Computed values

Compound & Space group & System & Method & Remark & Result \\
\hline
TaN & P-6m2 & free-standing 1.17 nm thick (11-20) film, 8 atomic layers, 300 K, current along [0001] & DFT (r2SCAN) & not checked against measurements; magnetic here, unlike the bulk, perhaps spuriously; functionals differ widely on its moments; another spin state competes & ballistic-limit G/W 5.61 G₀/nm; ballistic conductance per unit cross-sectional area 0.370 ×10¹⁵ S/m²; Sharvin conductance per unit area relative to the bulk value 15.7; σ/σ_bulk (same constant τ) 15.2; majority-spin fraction of the ballistic conductance 54 % \\
α-quartz SiO2 & P3221 & Al on Si's site next to interstitial H, charge 0, C1 symmetry & RPBE at r2SCAN's lattice & - & bond length r(H–O) in the defect centre 0.985 Å; H···O distance from the defect H atom to the nearest acceptor it points toward 2.174 Å \\
reaction SiH3I(g) + e⁻ → SiH2I⁺(g) + H⁻(g) + e⁻ & - & - & B2GP-PLYP-D3(BJ)//ωB97X-D3(BJ) & not checked against measurements & 0 K thermochemical threshold energy 10.78 eV \\
N at the Σ = 9 (221)[1-10] symmetric tilt grain boundary in bcc Mo & - & interstitial impurity, 3.36 impurity atoms per nm² & r2SCAN + Landauer transport & this method missed its lab check on pure metals' clean boundaries; may not be converged & ΔRA relative to the clean boundary 0.236 fΩ m²; specific resistance 1.13 fΩ m²; mean probability of electron backscattering at the interface 57.5 %; ballistic Landauer conductance per unit area 0.5090 ×10¹⁵ S/m² \\
Cu2Al3 & P-3m1 & C_i & DFT-PBEsol & not checked against measurements & defect formation energy relative to the lowest-energy C site at the Cu-rich limit where a native defect becomes spontaneous 0.71 eV; defect formation energy relative to the lowest-energy C site at the Al-rich limit where a native defect becomes spontaneous 1.11 eV; formation energy above that of the most favorable C site, for chemical potentials at the middle of their allowed range 0.91 eV \\
non-crystalline Ta36Si24N40 & - & from a melt-quench simulation & r2SCAN on PBEsol geometries & a learned potential made the glass & approximate relative weight of Ta states in the projected DOS at E_F 81 %; approximate relative weight of Si states in the projected DOS at E_F 8 %; approximate relative weight of N states in the projected DOS at E_F 11 % \\
the gas-phase reaction W(NtBu)2(NMe2)2 + NH3 → W(NtBu)2(NH2)(NMe2) + HNMe2 & - & - & ωB97M(2)//PBE0-D3(BJ) & not checked against measurements; the barrier from the reactants' complex may be much higher & Δ‡H (one step, 298 K, from separated reactants) 48.0 kJ/mol \\
gas-phase dissociative ionization e⁻ + SbH2(vinyl) → SbH(vinyl) + H⁺ + 2 e⁻ & - & - & CCSD(T)//ωB97X-D3(BJ) & not checked against measurements & 0 K thermochemical threshold energy 16.32 eV \\
gaseous NiCl2(C2H4)⁺ & - & doublet, rearranged, cation of: dichloro(ethylene)nickel & ωB97X-D3(BJ) & - & zero-point vibrational energy (ZPVE) 1.577 eV \\
an isolated pair of neutral O and Ni atoms & - & lowest electronic state found, relative to the separate atoms & scalar-relativistic ωB97M-V & not checked against measurements & potential energy of interaction with the atoms 0.9 Å apart 40.19 eV; potential energy of interaction with the atoms 1 Å apart 21.80 eV; potential energy of interaction with the atoms 1.1 Å apart 10.42 eV; potential energy of interaction with the atoms 1.2 Å apart 3.573 eV; potential energy of interaction with the atoms 1.3 Å apart -0.349 eV; potential energy of interaction with the atoms 1.4 Å apart -2.419 eV \\
polar o-Hf0.5Zr0.5O2 with 9.38% of the cations replaced by Ti & - & fully relaxed, one Zr15Hf14Ti3O64 special quasirandom structure (SQS), single-domain, x_1 along the long axis and x_3 along P, with P referenced to fluorite & DFT (r2SCAN) & not checked against measurements & stiffness coefficient C11 272 GPa; stiffness coefficient C22 380 GPa; stiffness coefficient C33 376 GPa; stiffness coefficient C23 116 GPa; stiffness coefficient C13 65 GPa; stiffness coefficient C12 98 GPa \\
wurtzite GaN containing 12.5 at.% boron relative to total cations & - & stress-free, one Ga42B6N48 SQS, homogeneous ferroelectric reversal along the path through the layered-hexagonal nonpolar reference & DFT (r2SCAN) & - & c-axis spontaneous polarization, half the polarization change on switching 140.3 μC/cm2 \\
ZrO2 & Pca21 & interstitial Cl & DFT (r2SCAN) & the spin is unsure; a lower state may be missing; the guest may have taken a host atom's site & number of unpaired electrons in the +1 charge state 0.0; number of unpaired electrons in the -1 charge state 0.0; number of unpaired electrons in the -2 charge state 1; local magnetic moment on the Cl atom in charge state -2, within its PAW sphere 0.00 μ_B \\
gaseous Ni(CO)3(NCMe) & - & name: (acetonitrile)tricarbonylnickel & ωB97X-D3(BJ) & - & distance from central Ni to ligand C 1.816 Å; internuclear separation R(Ni–N) 2.005 Å; C–Ni–C angle 112 °; C–Ni–N angle 107 ° \\
H_i defect in amorphous In-Ga-Zn oxide, cation ratio In:Ga:Zn = 1:2:1 & - & - & HSE06 (relaxed in HSE06) & a learned potential made the glass; not checked against measurements; in r2SCAN it would probably ionise first at some sites & standard deviation over sites of the lowest single-hop migration barrier for H moving between metal atoms, charge state -1 0.44 eV \\
gaseous silicon difluoride (SiF2) & - & Si atom (bonded to 2 F), isolated gas-phase molecule & r2SCAN on r2SCAN+rVV10 geometries & - & Bader atomic charge q(Si) in the electronic ground state 1.70 e; Bader charge on Si in the core-hole state, including the charge of the hole 2.27 e \\
reaction of aqueous [PbCl(H2O)3]⁺ with Cl⁻ yielding dissolved [PbCl2(H2O)] plus 2 H2O & - & - & ωB97M-V/C-PCM//B3LYP-D4 with no outer waters & the same calculation in ωB97M-V/SMD missed its lab check & log K for binding at 25 °C 6.7 \\
O diffusion along the (11-22)[1-100] symmetric tilt grain boundary in hcp Ru & - & - & DFT-PBEsol & the same calculation in r2SCAN missed its lab check & segregation energy relative to the most stable site in bulk Ru (negative = favourable) -0.70 eV \\
ligand-exchange equilibrium [Cu(H2O)6]²⁺ + NH3 ⇌ [Cu(NH3)(H2O)4]²⁺ + 2 H2O in water & - & - & ωB97M-V/C-PCM//B3LYP-D4 with no outer waters & the same calculation in ωB97M-V/SMD missed its lab check & log K for binding at 25 °C 5.9 \\
elementary step NH3* + iPr-amd* → NH2* + HiPr-amd* over Co(0001) & - & HiPr-amd: N,N'-diisopropylacetamidine, iPr-amd: N,N'-diisopropylacetamidinate & harmonic transition-state theory on r2SCAN+rVV10//rev-vdW-DF2 & the same calculation in rev-vdW-DF2 missed its lab check on barriers & log10 k_fwd (s⁻¹ per site, unit coverages) at 200 °C 2.3; log10 k_fwd (s⁻¹ per site, unit coverages) at 300 °C 4.0; log10 k_fwd (s⁻¹ per site, unit coverages) at 400 °C 5.1; log10 of the backward rate constant in site⁻¹ s⁻¹ at 300 °C and unit coverages 9.5 \\
bare RuAl(110) & - & N atom (bonded to 2 C and Zr; N-C 1.45 Å, N-Zr 2.12 Å) of intact adsorbed Zr(NMe2)4, coverage 1.00 per nm² & RPBE ΔSCF on r2SCAN+rVV10 geometries & not checked against measurements; the hole is probably overscreened in this small cell; a charge-transfer final state, so the main line may lie higher & N 1s BE shift (adsorbate-free surface WF added, ref. N bonded to 2 C and Zr in TDMAZ gas) -0.49 eV \\
low-density a-InGaZnO4 (ρ = 5.53 g/cm³) & - & Zn atom (bonded to 4 O; 3.97 Å from the defect) at an O vacancy (charge 0; the missing O was bonded to 1 In, 2 Ga and 1 Zn; nearest metals Zn at 1.5 Å, Ga at 1.7 Å, Ga at 2.3 Å, In at 2.4 Å and Ga at 3.7 Å) & HSE06 on r2SCAN geometries & such values missed their lab check; a learned potential made the glass & zinc-67 quadrupolar coupling C_Q 24.8 MHz \\
one Sb atom on free-standing monolayer 1T-HfS2 with one S vacancy in the upper face & - & where it lands from above & r2SCAN+rVV10 & - & Bader charge of Sb -0.67 e; m_Hirshfeld(Sb) 0.51 μ_B; net spin magnetization 1 μ_B; nearest-neighbor Sb–Hf distance 2.94 Å \\
CH3CH(ads) on W(110) & - & - & optB88-vdW//rev-vdW-DF2 & the same calculation in rev-vdW-DF2 missed its lab check & formation energy referenced to gas-phase CH4 and H2 0.75 eV \\
Rh & Fm-3m & relaxed [100] tensile loading at a fixed hydrostatic pressure of 4 GPa, with the pressurized crystal as the stress and strain reference & DFT (r2SCAN) & run without spin, though a magnetic state lies lower at the highest stress & tensile stress (true) at 1% extension 3.43 GPa; tensile stress (true) at 2.5% extension 8.37 GPa; tensile stress (true) at 5% extension 16.0 GPa; tensile stress (true) at 7.5% extension 22.6 GPa; tensile stress (true) at 10% extension 28.1 GPa \\
LiSnS2 & R-3m & r2SCAN-relaxed structure & r2SCAN + Boltzmann transport with a constant relaxation time & this method missed its lab check on Hall coefficients for a constant mean free path; the lattice has imaginary phonons at 295 K in one or more functionals; the mean Hall coefficient's sign depends on the scattering that is assumed & ordinary R_H (B ∥ a, B → 0, 295 K) 0.972 ×10⁻¹⁰ m³/C; R_H (ordinary, B → 0, B ∥ c, T = 295 K, negative if electron-like) -3.61 ×10⁻¹⁰ m³/C; direction-averaged ordinary low-field Hall coefficient R_H at 295 K (negative for electrons) -0.555 ×10⁻¹⁰ m³/C \\
bixbyite In2O3 & Ia-3 & Sc on In's site, on the In site with 6 O neighbours at a mean 2.19 Å, net spin 1 μB at charge +1 and 0 μB at charge 0 & hybrid DFT (HSE06) & such barriers missed their lab check, and real ones can be far lower & classical barrier for electron capture at charge state +1 (configuration-coordinate diagram) 0.29 eV \\
polar Pca2₁ orthorhombic Hf0.5Zr0.5O2 & - & (101) thin film under +2% biaxial strain, one quasirandom Hf16Zr16O64 supercell & r2SCAN+rVV10 & not checked against measurements & cell length a 5.260 Å; lattice constant b 5.141 Å; lattice parameter c 5.072 Å \\
gas-phase reaction Ge(dmap)2 → Ge(dmap) + dmap & - & dmap: 1-dimethylamino-2-propoxo & a collision-limit estimate on r2SCAN-D4//PBE0-D3(BJ) & not checked against measurements & log10 of an upper bound on the high-pressure rate constant in s⁻¹ at 200 °C -18.3; log10 of an upper bound on the high-pressure rate constant in s⁻¹ at 300 °C -11.3; log10 of an upper bound on the high-pressure rate constant in s⁻¹ at 400 °C -6.4 \\
dissociative electron ionisation of an isolated MoH(CO)2 molecule into Mo(CO)2⁺, atomic hydrogen and 2 outgoing electrons & - & - & PBE0-D3(BJ)//ωB97X-D3(BJ) & not checked against measurements & 0 K thermochemical threshold energy 9.77 eV \\
aqueous-phase reaction between HF and Si(NH2)3(CH2SiH3) forming SiH3(CH3) and SiF(NH2)3 & - & 1 M undissociated species in pure water, implicit solvent only & ωB97M-V/C-PCM//B3LYP-D4 & checked against only a few measurements & Δ_rG(25 °C) -149.8 kJ/mol \\
isolated Au adatom on the clean, Ti-terminated TiN(111) surface & - & - & transition-state theory on RPBE with rev-vdW-DF2's prefactor & the same calculation in r2SCAN+rVV10 missed its lab check on barriers; the program warned about an electronic state; the slab's magnetism may be an artefact & k_hop per path along the easiest direction (T = 25 °C) 1.4e+10 s⁻¹; k_hop per path along the easiest direction (T = 100 °C) 3.4e+10 s⁻¹ \\